Simulation summary

the reaction TaI5* → TaI4* + I* on Si-terminated TaSi2(10-12) precovered with 7.9 Cl per nm², 1.53 nm² cell / rev-vdW-DF2 (remark: this method missed its lab check on clean surfaces' barriers; the surface itself rearranges; counts from the reactant's rearranged layer; the top may be too high, as its layer is in a higher form than the reactant's; may include a further rebuilding of the surface; any barrier to entering the layer is left out; only an estimate, as no saddle converged) / transition-state energy relative to the gas-phase reactant 0.26 eV